First-principles data

| Formula | Symmetry | Case | Functional | Remark | Result |
|---|---|---|---|---|---|
| RbKCa2As2 | P4mm | on the lattice of RbKCa2P2 | evGW0@PBEsol | - | calculated band gap 2.45 eV |
| CaZrB4 | P6/mmm, #191 | - | PBEsol | without LO-TO splitting | highest-frequency Γ mode without LO–TO splitting 752 cm^-1 |
| Mg2Zn2STe2Se | Pm, #6 | - | PBEsol | - | hole effective mass (harmonic mean over directions) 0.488 m₀; arithmetic mean of the Voigt and Reuss shear moduli 18.62 GPa; Hill Young's modulus E_H 49.65 GPa; largest normal-mode wavenumber at the simulation cell's Brillouin-zone center 341.1 cm^-1; excess enthalpy over a mechanical mixture of Pmm2 Mg2Zn2STe3 and Pmm2 Mg2Zn2SSe3 5.396 meV per atom; Poisson's ratio ν_H in the Hill approximation 0.333 |
| NaAlS2 | P-3m1 | - | PBEsol | - | V/N 17.8 A^3/atom |
| LiNi7 | Fm-3m, #225 | - | PET-OMat-S (machine-learned potential) | - | lowest zone-center optical phonon frequency (negative if imaginary) 136.2 cm^-1 |
| Cs3RbN6I2 | P4, #75 | - | SCAN+rVV10 | - | formation enthalpy -0.83 eV per atom |
| HgMg3S3Se | R3m | - | HSE06 | - | calculated direct gap E_g,dir 2.116 eV |
| Ta5Mo | Cmmm | - | EAM (force field) | - | arithmetic mean of the Voigt and Reuss shear moduli 73.85 GPa; Hill Young's modulus E_H 197.5 GPa; Poisson's ratio ν_H in the Hill approximation 0.337; speed of sound (longitudinal, polycrystalline) 4.366 km/s; isotropic aggregate V_S 2.164 km/s; Debye temperature from elastic constants 278.2 K |
| Li2Cu2TiS4 | I-42m, #121 | - | HISS | - | incompressibility 42 GPa |
| LaAg3Zn2 | P6/mmm, #191 | - | SevenNet-0 (machine-learned potential) | - | lowest zone-center optical phonon frequency (negative if imaginary) 47.30 cm^-1 |
| Ta2MnVPt4 | Cmmm, #65 | - | HSE06 | - | magnetic moment 0.53 μ_B/atom |
| MgCuF4 | P21/c | - | PBEsol | doubtful: two programs disagree under PBEsol | calculated band gap 0.41 eV |